First-principles data

Task: estimate the PET-MAD-S 1.6 (machine-learned potential) result for InGa4AlP6 in P3m1.
Answer: formation energy -0.50 eV per atom

Task: estimate the r2SCAN+rVV10 result for ZrMoGeS$_6$ in P3m1.
Answer: formation energy -0.94 eV per atom

Q: What does PET-OMat-S (machine-learned potential) give for Ti2GeSi in Amm2?
A: The formation energy is -0.40 eV per atom.

Q: What does DFT-r2SCAN give for ordered Mg$_{0.5}$Cd$_{0.25}$Hg$_{0.25}$Se in I$\bar{4}$2m?
A: The formation energy is -0.98 eV per atom.

Q: What does LAK give for Sr$_2$IrNi$_2$ in Immm (remark: doubtful: it includes the strain energy of another functional's geometry)?
A: The formation energy is -0.11 eV per atom.

Q: What does DFT-HSE06 give for In$_2$GeBi$_2$ in C2/m (remark: doubtful)?
A: The formation energy is 0.15 eV per atom.

Task: estimate the DFT-PBEsol result for Nb4AlSiC2 in P-6m2.
Answer: formation energy -0.62 eV per atom

Task: estimate the DFT-r2SCAN result for Pt$_7$Ag in Fm$\bar{3}$m.
Answer: formation energy -0.02 eV per atom

Task: estimate the MS2 result for Rb$_2$ZnSiTe$_4$ in I$\bar{4}$2m (remark: doubtful: it includes the strain energy of another functional's geometry).
Answer: formation energy -0.62 eV per atom

Q: What does OFR2 give for NaAuGeSe2 in P2/c?
A: The formation energy is -0.40 eV per atom.

Task: estimate the r2SCAN-L result for Hf$_2$CoZnGe$_2$ in P3m1.
Answer: formation energy -0.41 eV per atom

Q: What does revTPSS give for LaZn$_4$Pd in F$\bar{4}$3m?
A: The formation energy is -0.31 eV per atom.